Simulation summary

HfGeO4 (P4/nbm), (100) surface, 10.2 Å film | TASK | calculated band-gap energy 5.3 eV
MgAg2SiTe3S (Cm, monoclinic) | PBEsol | transverse elastic wave velocity in the polycrystal 1.685 km/s | elastic Debye temperature θ_D 186.7 K
Ca3Cu8Ga3 (P-1, triclinic), substitutional yttrium on the calcium site (Y_Ca) (15-fold site), substituted fraction x = 1/6 | r2SCAN+SOC | density of states within about 0.4 eV of the Fermi energy 0.412 states/eV per atom
double perovskite MgLa2GeO6, substitutional zirconium on the lanthanum site (Zr_La), substituted fraction x = 1/6 | r2SCAN | M_tot per cell 1 μ_B | largest local magnetic moment (spin contribution) 0.469 μ_B